Calculated properties

Task: estimate the rev-vdW-DF2 result for the band of the symmetric B-Cl stretch of Cl bonded to B (mixed with the Si-B stretch of B bonded to two Cl and Si; motion of the slab's own bonds; the lower in wavenumber of 2 such; one mode per cell) at the reacting site after the step Si-H* + BCl3 → Si-BCl2* + HCl on Si(100)-(2×1) with the dangling bond of each dimer atom saturated by H (in-plane cell area of 1.2 nm²) (remark: not checked against measurements; the product may have lower forms; less sure, as it couples to atoms that were held).
Answer: integrated IR absorption intensity per cell, polarised along the surface normal 3.0 km/mol

Q: What does GGA-PBEsol give for the band of the C-C stretch of CH2 bonded to two C (mixed with the rock of CH2 bonded to two C; wag of CH2 bonded to two C; the highest in wavenumber of 4 such; one mode per cell) at the reacting site after the step O-H* + Ir(EtCp)(cod) → O-Ir(cod)* + EtCpH (cod = 1,5-cyclooctadiene) on (101)-oriented alpha-cristobalite SiO₂ with 4.9 Q3 Si-OH surface sites per nm² (in-plane cell area of 1.6 nm²) (remark: not checked against measurements; another conformer than in r2SCAN+rVV10; the product may have lower forms)?
A: The integrated IR absorption intensity per cell, polarised along the surface normal is 7.2 km/mol.

Task: estimate the GGA-PBEsol result for the band of the bend of OH bonded to two Hf (mixed with the antisymmetric Hf-O stretch of O bonded to three Hf; the 3rd highest in wavenumber of 4 such; 2 modes per cell) at the reacting site after the step O-H* + O-HfCl3* → (O)2HfCl2* + HCl (earlier: HfCl4 binds at O-H and loses Cl as HCl; one surface proton had also moved) on (001) facet of monoclinic HfO₂ hydroxylated to 7.6 bridging OH sites per nm² (in-plane cell area of 1.1 nm²) (remark: not checked against measurements; the product may have lower forms).
Answer: integrated IR absorption intensity per cell, polarised along the surface normal 9.6 km/mol

Q: What does r2SCAN+rVV10 give for the band of the antisymmetric N-H stretch of weakly hydrogen-bonded NH2 bonded to Si (5 modes per cell) at the reacting site before the step N-MoF5* + N2H4 → N-MoF4(NHNH2)* + HF (earlier: MoF6 binds at N-H and loses F as HF; one surface proton had also moved) on β-Si₃N₄(0001) with 6.0 NH₂/nm² and 6.0 NH/nm² (in-plane cell area of 1.5 nm²) (remark: not checked against measurements)?
A: The integrated IR absorption intensity per cell, polarised along the surface normal is 14 km/mol.

Task: estimate the GGA-PBEsol result for the band of the bend of OH bonded to Ga and In (mixed with the W-F stretch of F bonded to W; the 4th highest in wavenumber of 4 such; one mode per cell) at the reacting site after the step O-H* + O-WF5* → (O)2WF4* + HF (earlier: WF6 binds at O-H and loses F as HF) on amorphous InGaZnO4 with 6.9 OH per nm² (1.2 nm² cell) (remark: not checked against measurements; one small patch, and a learned potential made the glass; the product may have lower forms; rough, from few k-points).
Answer: absolute IR intensity A per cell (E ∥ surface, both directions summed) 120 km/mol